First-principles data

Compound, Symmetry, System, Method, Remark, Result
monoclinic Ca2 Pt9 Y1, "C2/m, monoclinic", "Sc at the Ca position, 1 in 6", r2SCAN, -, DOS within ~0.4 eV of EF 0.609 states/eV per atom
monoclinic Al3 Co6 Ni2 Pt1, "C2/m, monoclinic", "neutral Co vacancy (next to 4 Al, 4 Co, 3 Ni and 1 Pt), 24-atom cell", r2SCAN, -, DOS within ~0.4 eV of EF 0.707 states/eV per atom; spin polarization near the Fermi level -52.99 %; cell spin magnetic moment 21.09 Bohr magnetons; highest spin magnetic moment among all atomic sites 1.919 Bohr magnetons
trigonal C1 N5 Nb1 Ti5, "P3m1, trigonal", "neutral C vacancy, 48-atom cell", GAM, -, DOS within ~0.4 eV of EF 0.415 states/eV per atom
orthorhombic Fe1 Si1 U1, "Pnma, orthorhombic", "neutral Fe vacancy, 24-atom cell", r2SCAN, doubtful, DOS within ~0.4 eV of EF 0.907 states/eV per atom; spin polarization near the Fermi level 29.61 %; cell spin magnetic moment 10.93 Bohr magnetons; highest spin magnetic moment among all atomic sites 2.023 Bohr magnetons